DFT results

CaPd2 in Fd-3m, on the lattice of CaAl2 / DFT (LDA) / electronic DOS in a window of about ±0.2 eV centered on the Fermi energy: 0.598 states/eV per atom
Hf2WCN2 in P3m1 / DFT (PBEsol) / V/N: 11.2 Å3/atom